First-principles data

According to rVV10, a free-standing 2D crystal of monoclinic Hf3VS4Se4 in Pm (2 layers) has an energy of cleavage of 0.44 J m-2.